[PET-OMat-S (machine-learned potential)] NiFe in #166: energy per atom referenced to the CsCl-type structure = -87.57 meV per atom